DFT results

With DFT (LDA), we obtain for the (100) surface of ZrNiGe (space group Pnma) (13.0 Å film) a mean density of states in a window of roughly ±0.2 eV centred on EF of 0.556 states/eV per atom. With DFT-PBEsol, we obtain for tetragonal Nb₂FePd (space group P4/mmm) a mean density of states in a window of roughly ±0.2 eV centred on EF of 0.816 states/eV per atom and an average Fermi velocity of 3.708 10⁵ m/s.